| formula | symmetry | theory | remark | mean electron mass [m_e] |
|---|---|---|---|---|
| Li2CuGaF6 | C2/m | r2SCAN meta-GGA | - | 0.83 |
| MgCu2SiSe4 | I-42m, no. 121 | r2SCAN meta-GGA | - | 0.16 |
| Zn3AsBr3 | Pm, no. 6 | DFT (PBEsol) | - | 0.17 |
| CsMgCuSe2 | Cmme, no. 67 | DFT-LDA | - | 0.34 |
| InCdGaF6 | P312, no. 149 | r2SCAN meta-GGA | - | 0.52 |
| Rb2TeCl4I2 | I4/m, no. 87 | r²SCAN-L | - | 0.68 |
| Ag2PbCl4 | C2/m, no. 12 | DFT (PBEsol) | - | 0.65 |
| LaInOTe2 | Aem2 | r2SCAN meta-GGA | - | 0.70 |
| Hf2SnS2Se4 | P3m1 | MS1 | - | 0.45 |
| BeCd3SeTe3 | Cm, no. 8 | DFT-LDA | - | 0.08 |
| CdGa2Se3Te | P1, no. 1 | DFT-LDA | - | 0.12 |
| Al6N5As | P31m, no. 157 | HSE06 hybrid DFT | - | 0.28 |
| Au3NbTe4 | P-43m | DFT-LDA | doubtful | 0.97 |
| ZrOsIrAl | F-43m, no. 216 | DFT-LDA | doubtful: the gap is so narrow that the bands may be inverted | 0.34 |
| Fr2KInH2F4 | I4/mmm | HSE06 hybrid DFT | - | 0.74 |
| In2GaSbAs2 | I-4m2, no. 119 | HSE06 hybrid DFT | doubtful: the gap is so narrow that the bands may be inverted | 0.02 |